Computed values

| compound | symmetry | theory | ΔEf [eV atom⁻¹] |
|---|---|---|---|
| CaRh₂Ga₂B | No. 123 | r²SCAN | -0.64 |
| Na2CaPd2O6 | C2/m | r²SCAN | -1.41 |
| Na₂DyBiSe₄ | No. 10 | r²SCAN+rVV10 | -1.42 |
| Co₅Pt | No. 8 | r²SCAN | -0.01 |
| Sc3Pd | Cmcm | r²SCAN | -0.46 |
| Ga₂PaCl₈ | No. 12 | r²SCAN+rVV10 | -1.68 |
| DyCuPb | No. 194 | r²SCAN | -0.45 |
| La₃AgZn₃ | No. 44 | r²SCAN | -0.31 |
| Cs₃CuSn₄ | No. 59 | r²SCAN | -0.32 |
| (HCl)(Cl2) | P-1 | r²SCAN+rVV10 | -0.41 |
| Fr₂TlGaCl₆ | No. 225 | r²SCAN+rVV10 | -1.77 |
| Y₂Ir₂Si | No. 15 | r²SCAN | -1.04 |
| Ba2Pt3Ga5 | Ibam | r²SCAN | -0.79 |
| TaRh6Zn5 | Cmmm | r²SCAN | -0.58 |
| Sc₃Ni₂In₃ | No. 189 | r²SCAN | -0.54 |
| Sc2TiGa9 | P4/mmm | r²SCAN | -0.46 |
| Sc₂WFe₃ | No. 194 | r²SCAN | -0.02 |
| AgBi₂CuO₂Se₂ | No. 115 | r²SCAN | -0.69 |
| La2Rh3GaGe4 | P-4m2 | r²SCAN | -0.83 |
| NiRu₂ | No. 15 | r²SCAN | 0.07 |
| CsCuRhCl₆ | No. 5 | r²SCAN+rVV10 | -1.18 |
| FrHI4 | P-1 | r²SCAN+rVV10 | -0.60 |
| NiPdO₃ | No. 44 | r²SCAN+U | -0.74 |
| Zr₂RuZn₃ | No. 166 | r²SCAN | -0.38 |
| Hf₂IrN₂ | No. 139 | r²SCAN | -1.57 |
| TaAgZn2 | P4/mmm | r²SCAN | -0.04 |
| K₂PaTeO₆ | No. 99 | r²SCAN | -2.34 |
| LaNpTe₆ | No. 38 | r²SCAN+rVV10 | -1.08 |
| TaCu₂Au₃ | No. 123 | r²SCAN | -0.05 |
| U₂PtSi₂ | No. 12 | r²SCAN | -0.64 |
| Zr₂Mn₂In | No. 65 | r²SCAN | -0.15 |
| LiAsBr₄ | No. 15 | r²SCAN+rVV10 | -0.86 |